First-principles data

harmonic transition-state theory on optB88-vdW//rev-vdW-DF2 gives Ru(acac)3* -> Ru(CH3C(O)CHC(CH2)O)(acac)2* + H* on Ru(0001), CH3 precoverage 5.0 per nm² (1.59 nm² cell, acac: acetylacetonate) (remark: the same calculation in rev-vdW-DF2 missed its lab check on clean surfaces' barriers; any barrier to entering the layer is left out; may be too fast, as any rise to the separated fragments isn't counted) a log10 of the reactive uptake coefficient at 300 °C, excluding site blocking by the layer of 0.0.

harmonic transition-state theory on rev-vdW-DF2 predicts that the reaction BH3* → BH2* + H* on Ir(111) precovered with 1.9 hfac per nm² (1.61 nm² cell, hfac: hexafluoroacetylacetonate) (remark: this method missed its lab check on clean surfaces' barriers; any barrier to entering the layer is left out; no saddle was found on the path) has a log10 of the reactive uptake coefficient at 300 °C, excluding site blocking by the layer of 0.0.

harmonic transition-state theory on optB88-vdW//rev-vdW-DF2 gives the conversion of surface-bound HCOOH to surface-bound HCOO and one H adatom on Rh(111) with acac preadsorbed at an areal density of 1.3 nm⁻² (1.57 nm² cell, acac: acetylacetonate) (remark: the same calculation in rev-vdW-DF2 missed its lab check on clean surfaces' barriers; any barrier to entering the layer is left out) a log10 of the reactive uptake coefficient at 300 °C, excluding site blocking by the layer of 0.0.

harmonic transition-state theory on r2SCAN+rVV10//rev-vdW-DF2 gives the reaction chd* → cyclo[CH2CHCHCHCHCH]* + H* on Mo(110) precovered with 1.1 PhMe per nm² (1.75 nm² cell, chd: 1,3-cyclohexadiene) (remark: the same calculation in rev-vdW-DF2 missed its lab check on clean surfaces' barriers; any barrier to entering the layer is left out; may be too fast, as any rise to the separated fragments isn't counted) a log10 of the reactive uptake coefficient at 300 °C, excluding site blocking by the layer of 0.0.